r²SCAN+rVV10 gives the reaction N-H* + SiMe2(nOct)(NMe2) → N-SiMe2(nOct)* + HNMe2 (SiMe2(nOct)(NMe2) = (dimethylamino)dimethyl(octyl)silane) on a-Si$_3$N$_4$ with 4.3 NH$_2$/nm² and 4.3 NH/nm² (2.33 nm² surface unit cell) (remark: its edge-sharing tetrahedra may be unusually reactive; one patch of a glass that a learned potential made; the slab has a lower form) a length of the new Si-N bond in the product of 1.74 Å.